At the HSE06 ΔSCF on r2SCAN geometries level, an O atom (neighbours Zn at 1.98 Å (which has 4 O), Zn at 2.00 Å (5 O), In at 2.21 Å (6 O), In at 2.36 Å (6 O)) in amorphous In-Zn-O with In:Zn = 1:2 (non-defective cell, melt-quench realization 7) (remark: not checked against measurements; a learned potential made the glass) shows a core-level O 1s binding-energy shift (relative to its element's mean in the defect-free film) of -0.06 eV. According to RPBE//rev-vdW-DF2, Ir(CH2CHCH2)(CO)3* + O* -> Ir(CO)3* + CH2CH(CH2)O* on Ir (100) (remark: no saddle was found on the path) has an energy of the proposed path's top above the separately adsorbed reactants of 2.26 eV. According to GGA-PBEsol, Nd-doped polar orthorhombic ZrO2 (Pca2₁) with Nd on 6.25% of cation sites and charge-compensating vacancies on 1.56% of O sites ((001) growth plane, -2% biaxial strain, disorder represented by a single quasi-random Zr30Nd2O63 supercell) (remark: not checked against measurements) has a lattice constant a of 5.173 Å, a lattice constant b of 4.972 Å and a lattice constant c of 5.182 Å. According to HSE06-D3//r2SCAN+rVV10, WCl5 on fluorinated wurtzite ZnO(10-10) with 11.9 F/nm² (undissociated, 0.75 molecules/nm²) (remark: not checked against measurements; partly dissociated, with a bond stretched by over 18%; the surface is metastable, as it has a lower form; at best metastable, as a reacted form is lower in r2SCAN+rVV10; a bond of the surface opens) has an adsorption energy (negative if bound) of -2.02 eV. According to ωB97M-V/SMD//B3LYP-D4 with 12 explicit outer waters and a learned potential's vibrations, the aqueous conversion of [As(C2H3O2)2(OH)(H2O)] (seesaw, singlet, ligand bound by 2 carboxyl O) to [As(C2H3O2)2(OH)] (trigonal pyramidal, singlet, ligand bound by 2 carboxyl O) (balanced by liquid water; ligand, in any protonation state: acetate) (remark: not checked against measurements; unsure by about 10 kJ/mol) has a standard Gibbs energy change at 25 °C of 7.0 kJ/mol. At the r2SCAN molecular dynamics level, the Hf PKA in hafnia (monoclinic baddeleyite, a < b < c, β = 99°, 7-fold coordinated by O, 192-atom cell at 0 K, recoil about 3° off [-100] and 46° from the nearest bond direction, path passing 0.9 Å from the O atom 3.4 Å ahead) (remark: this method missed its lab check in oxides) shows a threshold displacement energy (for any lasting damage) of 44.8 eV and a threshold displacement energy (for a Frenkel pair, not necessarily of the struck atom) of 44.8 eV. According to HSE06-D3(BJ)//r2SCAN+rVV10, the etch reaction CrF3(s) + 3 HCl(g) → CrCl3(g) + 3 HF(g) of crystalline CrF3 in R-3c (remark: only r2SCAN+rVV10 has a lab check's verdict) has an overall reaction energy per atom removed of 2.91 eV. At the transition-state theory on r2SCAN+rVV10 level, the reaction La-O + CH3OH → La-OCH3 + H-O of one molecule with one La-O bond in vitreous LaAlO3 (one representative bond of length 2.33 Å between the attacked La (bound to 7 O) and the departing O (bound to 1 Al and 2 La, at 98° and 131° to the bond)) (remark: not checked against measurements; a learned potential made the glass; other bonds change too; the attacked bond doesn't fully break; a higher saddle may lie on the way; no tunnelling or back reaction) shows a log10 of the prefactor in s⁻¹ (including the zero-point term, 25 °C) of 13.6, a log10 of the prefactor in s⁻¹ (including the zero-point term, 400 °C) of 13.2 and a log10 of the prefactor in s⁻¹ (including the zero-point term, 900 °C) of 13.1.